Computed values

Task: estimate the r²SCAN result for ordered Sn0.25Ge0.625Si0.125 [Pmm2].
Answer: lattice constant a 4.143 Å, lattice constant b 4.156 Å and lattice constant c 11.78 Å